Calculated properties

At the r²SCAN level, rhombohedral CeY₃Ru₃ in #160 shows an absorption cross section per particle volume (C_abs/V) for a small sphere immersed in water, 400 to 700 nm of 12 μm²/μm³ and an absorption cross section per particle volume (C_abs/V) for a small sphere immersed in water, 700 to 1350 nm of 4.4 μm²/μm³.
According to r2SCAN+rVV10, rhombohedral Rb₆HgBr₈ in #148 has an energy above the ground-state hull of 34 meV atom⁻¹, an atomization energy per atom of 2.85 eV atom⁻¹, a mass density of 4.07 g/cm3 and a heat of formation with spin-orbit effects included of -1.676 eV atom⁻¹.
According to r2SCAN+rVV10, triclinic C₈H₁₂Cl₄FeN₆ in #2 has a Fe 3d orbital occupancy per atom of 6.1, an iron 3d band centre (filled states only, valence band top at zero) of -3.65 eV, a C 2p orbital occupancy per atom of 2.4, a carbon 2p band centre (filled states only, valence band top at zero) of -7.04 eV, a N 2p orbital occupancy per atom of 3.4 and a nitrogen 2p band centre (filled states only, valence band top at zero) of -7.10 eV.
According to r²SCAN, cubic La₄Ge₃ in #220 has a lanthanum electric field gradient (Vzz) of -5.72 ×10²¹ V/m², a La-site field-gradient asymmetry parameter of 0.00, a modulus of the lanthanum nuclear quadrupole coupling e²Qq/h of 28.5 MHz, a highest-frequency La NQR line of 6.11 MHz, a germanium electric field gradient (Vzz) of 4.49 ×10²¹ V/m² and a Ge-site field-gradient asymmetry parameter of 0.00.
According to r2SCAN+U, monoclinic Y₂MgCoO₆ in #14 has a cobalt electric field gradient (Vzz) of 14.5 ×10²¹ V/m², a Co-site field-gradient asymmetry parameter of 0.23, a modulus of the cobalt nuclear quadrupole coupling e²Qq/h of 147 MHz and a highest-frequency Co NQR line of 31.4 MHz.
According to r²SCAN, SnSb3(PO4)4 in Pm has a mean Bader basin volume V_Bader of Sn of 18.1 Å³, a mean Bader basin volume V_Bader of Sb of 19.2 Å³, a mean Bader basin volume V_Bader of P of 2.8 Å³ and a mean Bader basin volume V_Bader of O of 15.3 Å³.
According to r²SCAN, triclinic ordered Ge₀.₀₆₂₅Si₀.₉₃₇₅ in #1 has an electron density-of-states effective mass of 1.2 m0, an electron effective density of states (Nc) at 300 K of 3.2e+19 per cm³, an energy of the next conduction band above the lowest one of 0.07 eV, a hole effective mass of 0.32 m0, a mh* (DOS) of 1.1 m0 and a NV (300 K) of 3e+19 per cm³.
According to r²SCAN, tetragonal Ti₂Ni₃Zn in #123 has a cell volume per atom of 12.8 Å³/atom.
According to r²SCAN, monoclinic V₂Mo₃Al in #12 has a ħω_p (intraband, unscreened) of 3.22 eV, an unscreened plasma energy (minimum over polarisation directions) of 2.74 eV, a first (lowest) plasmon energy of 22.48 eV, a solar-weighted absorptance of an optically thick sample of 37 %, a luminous transmittance of a 10 nm thick film of 15 % and a bandwidth of hyperbolic dispersion of 0.00 eV.
According to HSE, Li4CeY3S8 in R-3m has a calculated energy gap of 2.54 eV.
According to r²SCAN, rhombohedral Ni₃AuAs₈ in #148 has an imaginary dielectric function ε2 (interband only) at 0.5 eV of 19, an imaginary dielectric function ε2 (interband only) at 0.75 eV of 26, an imaginary dielectric function ε2 (interband only) at 1 eV of 22, an imaginary dielectric function ε2 (interband only) at 1.25 eV of 31, an imaginary dielectric function ε2 (interband only) at 1.5 eV of 36 and an imaginary dielectric function ε2 (interband only) at 2 eV of 37.
According to r2SCAN+rVV10, hexagonal Ac₂Rh₂I in #187 has a reflectivity at 450 nm of 47 %, a reflectivity at 550 nm of 49 %, a reflectivity at 633 nm of 51 % and a reflectivity at 650 nm of 50 %.
At the r²SCAN level, Ta6RhPd in Pm-3 shows an imaginary dielectric function ε2 (interband only) at 3 eV of 16 and an imaginary dielectric function ε2 (interband only) at 5 eV of 9.5.
At the r²SCAN level, tetragonal LaMg₄In₁₅ in #123 shows a lanthanum electric field gradient (Vzz) of 4.49 ×10²¹ V/m², a La-site field-gradient asymmetry parameter of 0.00, a modulus of the lanthanum nuclear quadrupole coupling e²Qq/h of 22.4 MHz and a highest-frequency La NQR line of 4.79 MHz.
According to r2SCAN+rVV10, cubic CaY₆Te₈ in #225 has a K0 of 58 GPa.
According to r2SCAN+rVV10, rhombohedral Rb₄Np₃PuSe₈ in #166 has an unsigned on-site spin magnetic moment (Np, w/ SOC) of 3.60 Bohr magnetons, an unsigned on-site spin magnetic moment (Pu, w/ SOC) of 4.72 Bohr magnetons and a total ms (with SOC) of 16.49 μB per formula unit.
According to r²SCAN, tetragonal TaRuPt₂ in #123 has a C11 of 448 GPa, a C12 of 226 GPa, a C13 of 220 GPa, a C33 of 457 GPa, a C44 of 189 GPa and a C66 of 192 GPa.
According to r²SCAN, CaHfN2 in R-3m has a valence-band separation Ev1 − Ev2 of 0.00 eV.
According to r2SCAN+U, triclinic NaMn(SO₄)₂ in #2 has a distance between the nearest sulfur and oxygen atoms of 1.44 Å, a distance between the nearest manganese and oxygen atoms of 1.91 Å and a distance between the nearest sodium and oxygen atoms of 2.36 Å.
At the r²SCAN level, cubic YMgNiZn in #216 shows an imaginary dielectric function ε2 (interband only) at 3 eV of 8.2 and an imaginary dielectric function ε2 (interband only) at 5 eV of 7.2.
At the r²SCAN level, Hf2IrCu in Fm-3m shows an imaginary dielectric function ε2 (interband only) at 0.5 eV of 69, an imaginary dielectric function ε2 (interband only) at 0.75 eV of 43, an imaginary dielectric function ε2 (interband only) at 1 eV of 36, an imaginary dielectric function ε2 (interband only) at 1.25 eV of 22, an imaginary dielectric function ε2 (interband only) at 1.5 eV of 20 and an imaginary dielectric function ε2 (interband only) at 2 eV of 12.
According to r²SCAN, orthorhombic EuY₂TaO₇ in #63 has a magnetization of 0.48 T.
According to r²SCAN, Pd4ZnAl3 in R-3m has an imaginary dielectric function ε2 (interband only) at 3 eV of 4.2 and an imaginary dielectric function ε2 (interband only) at 5 eV of 5.3.
At the r2SCAN+U level, monoclinic Na₂HgNiF₆ in #14 shows an average net Bader charge per Na atom of 0.91 e, an average net Bader charge per Hg atom of 1.31 e, an average net Bader charge per Ni atom of 1.49 e and an average net Bader charge per F atom of -0.77 e.
According to r²SCAN, tetragonal LaRhGe₂Si in #107 has a L* (CIELAB colour) of 78, an a* value of -1, a color parameter b* of 4 and a C* of 4.
According to r²SCAN, tetragonal Mg₂Ag₆Al in #136 has a bare plasma frequency ωpl of 6.14 eV, an rms electron group velocity at EF of 10.2 ×10⁵ m/s, a ρλ of 14.0 ×10⁻¹⁶ Ω m², a ħω_p,min of 5.74 eV, an ωp,max of 6.87 eV and a ρλ product along the best axis of 11.2 ×10⁻¹⁶ Ω m².
At the r2SCAN+rVV10 level, orthorhombic BaCdS₂ in #62 shows a shear modulus G of 23.2 GPa, a tensile modulus of 59.9 GPa, a Poisson's ratio (μ) of 0.29, a mass density of 4.95 g/cm3, an inverse volume compressibility of 46.6 GPa and a universal anisotropic index of 0.52.
According to r2SCAN shifted to the HSE06 gap with spin–orbit coupling, orthorhombic BiTa₂O₆F in #74 has a refractive index extrapolated to infinite wavelength of 2.18, an optical permittivity ε_opt of 4.77, a real part of the complex refractive index at 589 nm of 2.27, a birefringence Δn at long wavelengths of 0.058, a birefringence at 589 nm of 0.070 and a constringence of 19.
At the r2SCAN+rVV10 level, orthorhombic BaSn₅Te₇ in #63 shows an average net Bader charge per Ba atom of 1.39 e, an average net Bader charge per Sn atom of 0.73 e and an average net Bader charge per Te atom of -0.72 e.
According to r²SCAN, hexagonal Zr₆MoTe₂ in #189 has a N(EF) of 0.84 per eV per atom.
According to r²SCAN, monoclinic Mg₂Pd₂Pt₃ in #12 has a L* (CIELAB colour) of 83, an a* value of 1, a color parameter b* of 3 and a C* of 3.
According to r2SCAN+rVV10, the 121Sb Mössbauer spectrum of rhombohedral GaSbO₃ in #148 has a Sb isomer shift δ (vs. InSb) of -2.36 mm/s, a Sb quadrupole interaction eQV_zz of 15.53 mm/s, an antimony electric field gradient (Vzz) of -35.4 ×10²¹ V/m² and a Sb-site field-gradient asymmetry parameter of 0.00.